Simulation summary

Formula & Space group & System & Method & Remark & ΔE_sub [eV] \\
\hline
NbMoN2 & P63/mmc & Bi substituting for Nb, 1 in 8 & DFT (PBE) & doubtful & 5.75 \\
AlScO3 & #161 & Ga-on-Al substitution, 1 of 8 replaced & PET-OMat-S (machine-learned potential) & - & 3.13 \\
GaIn2Sb3 & #6 & Te-on-Sb substitution (site 2 of 6), 1 of 12 replaced & DFT (PBEsol) & doubtful & -0.11 \\
ordered GaP0.75As0.25 & #166 & Se-on-As substitution, 1 of 4 replaced & vdW-DF2 & doubtful: it includes the strain energy of another functional's geometry & 0.22 \\